Computed values

| Crystal | Case | Method | Remark | ΔE_bulk of the parent phase relative to the m-phase (P21/c) [meV per cation] |
|---|---|---|---|---|
| a free-standing (001) film of 2 cation layers cut from polar orthorhombic (Pca21) ZrO2 | polar axis c, in-plane lattice relaxed, with areas as cut, bare, faces named by its polarization as cut | r2SCAN+rVV10 | not checked against measurements | 34.8 |
| vacuum-separated HfO2 (011) slab containing 4 cation planes and constructed from the non-centrosymmetric orthorhombic structure (space group Pca2_1) | c as the polar axis, unpassivated | LDA on r2SCAN+rVV10 geometries | not checked against measurements | 48.6 |